DFT results

At the PBEsol+DMFT level, tetragonal RuPdP in P4/nmm shows a max. long-lived d moment (PM state) of 0.107 μ_B, a maximum short-time (τ = 0) d-shell moment of 1.441 μ_B and a quasiparticle mass enhancement factor m*/m<sub>b</sub> of 1.124.

At the MS-PBEl level, orthorhombic Pd<sub>3</sub>In in Pmm2 shows a V/N of 16.0 Å³ per atom.

At the LDA+U level, 2H delafossite YCuO<sub>2</sub> (remark: without LO-TO splitting) shows an ω<sub>max</sub>(Γ) of 737 cm^-1.

According to r2SCAN, orthorhombic Zr<sub>2</sub>TiGeO<sub>8</sub> in C222 has a ΔE<sub>f</sub> of -3.06 eV per atom.

At the HSE06 level, NbRuAs in F-43m (remark: without LO-TO splitting) shows an ω<sub>max</sub>(Γ) of 256 cm^-1.

At the PBEsol level, tetragonal Sc<sub>2</sub>RuGa in P4/mmm (at a pressure of 1.5 GPa) shows a V/N of 16.9 Å³ per atom.

At the PBEsol level, Ruddlesden-Popper K<sub>3</sub>Zn<sub>2</sub>F<sub>7</sub> ((100) in-plane biaxial strain of +2.4%, no out-of-plane cell relaxation) shows a static k value of 10.7.

At the PBEsol level, BeZnSe2 in P-4m2 shows a V/N of 19.5 Å³ per atom.

In the lab, Mn3ZnN (Pm-3m) shows an ordered moment of 0.617 μB (cubic, for Mn, 4.2 K, Mn I site). At the r2SCAN level, antiperovskite Mn<sub>3</sub>ZnN in Pm-3m shows a D(E) averaged from about 0.2 eV below to about 0.2 eV above E<sub>F</sub> of 0.345 states/eV per atom, a near-E<sub>F</sub> spin polarization of -56.18 % and a maximum site-projected spin moment of 3.275 μ_B.

At the PBEsol level, tetragonal Fe<sub>3</sub>GaAl<sub>2</sub> in P4/mmm (-1.2% equibiaxial strain in (001)) shows a D(E) averaged from about 0.2 eV below to about 0.2 eV above E<sub>F</sub> of 1.084 states/eV per atom, a near-E<sub>F</sub> spin polarization of -70.82 %, a maximum site-projected spin moment of 0.783 μ_B and a strain energy E<sub>s</sub> of 2.674 meV/atom.

When La2O3 (P-3m1) at ambient pressure is measured, the band gap is 5.4 eV. At the GW (G₀W₀@HSE06) level, trigonal La<sub>2</sub>O<sub>3</sub> in P-3m1 (at a pressure of 8 GPa) shows a calculated VBM–CBM gap of 5.69 eV.

At the HSE06 level, CoPt3 in Pm-3m (remark: without LO-TO splitting) shows an ω<sub>max</sub>(Γ) of 206 cm^-1.